When ZrTaNi4Si4 (zirconium tantalum nickel silicide) in Cmmm, orthorhombic is calculated with LDA, the heat of formation is -0.74 eV atom⁻¹.
When TiS2 (titanium sulfide) in P6_3mc, hexagonal is calculated with r2SCAN, the theoretical lowest direct bandgap is 0.585 eV.
We ran PET-MAD-S 1.6 (machine-learned potential) on intermetallic Ra2ZnBi2 in Ibam, orthorhombic (remark: without LO-TO splitting) and found that its top zone-centre optical mode is 143 cm^-1.
When a neutral Hf-site vacancy (v_Hf) (site 2 of 3) in Hf3TiVN5 (hafnium titanium vanadium nitride) in R3m, rhombohedral (cell size N_atoms = 40) is calculated with PBEsol, the DOS near E_F (about ±0.4 eV) is 0.375 states/eV per atom, the spin polarization around the Fermi energy is 0.28 %, the total magnetic moment per cell is 0.102 μB and the largest atomic spin magnetic moment is 0.754 μB.
When the B2 USb (110) surface (d_slab = 10.4 Å) is calculated with PBEsol, the magnetic moment per atom is 1.46 μB per atom.
We ran MACE-MPA-0 (machine-learned potential) on BaIrNiSi2 (barium iridium nickel silicide) in I-4m2, tetragonal and found that its incompressibility is 75 GPa.
When the (010) surface of Mg2Pt3Pd8 in P-1 (5.9 Å film) is calculated with HSE06, the theoretical band-gap energy is 0.00 eV.
When the (100) surface plane of Ca3N2 (calcium nitride) in C2/m, monoclinic (d_slab = 4.9 Å) is calculated with HSE06, the EA is 2.11 eV.
When As replacing Ge (As_Ge) (next to 5 Ge, 2 Mo and 3 Ti) in TiMo2Ge6 (titanium molybdenum germanide) in C222, orthorhombic (site fraction 1/24) is calculated with r²SCAN+rVV10, the DOS near E_F (about ±0.4 eV) is 0.377 states/eV per atom.
We ran r²SCAN-L on a neutral Au-site vacancy (V_Au) (site 4 of 5) in Au5Ag2In6Sb2 (gold silver indium antimonide) in P1, triclinic (supercell size: 30 atoms, reference: pure elements) (remark: doubtful: it includes the strain energy of another functional's geometry) and found that its ΔE_f is 0.31 eV.
When Rb2MnHgCl6 (rubidium manganese mercury chloride) in R-3, rhombohedral is calculated with PBEsol+DMFT (remark: not the ground state), the largest persistent d-electron local moment in the paramagnet is 4.826 μB and the largest instantaneous d-shell magnetic moment is 4.845 μB.
We ran PBEsol on As replacing Si (As_Si) (4-fold site) in CaNiSi2 (calcium nickel silicide) in C2/c, monoclinic (site fraction 1/16) and found that its DOS near E_F (about ±0.4 eV) is 0.399 states/eV per atom.
We ran HSE06 on the (10-10) surface plane of MgSc2B6 (magnesium scandium boride) in P6/mmm, hexagonal (d_slab = 14.0 Å) (remark: doubtful) and found that its work function Φ is 3.80 eV.
When Zr replacing Ba (Zr_Ba) in scheelite-type BaWO4 (site fraction 1/4) is calculated with r2SCAN, the theoretical largest energy gap near the Fermi level is 2.653 eV and the theoretical HOMO-LUMO gap is 0.214 eV.
We ran r2SCAN on C replacing N (C_N) (site 1 of 2) in Y5ZrN6 (yttrium zirconium nitride) in C2/m, monoclinic (site fraction 1/18) and found that its DOS near E_F (about ±0.4 eV) is 0.103 states/eV per atom.
When Sc substituting for Ti in TiSn2S2Se4 in P-3m1 (1 in 4) is calculated with rVV10 (remark: doubtful: the moment doesn't fit the electron count, so bands are partly filled on this k-mesh), the total magnetic moment per cell is 0.555 μB and the largest atomic spin magnetic moment is 0.050 μB.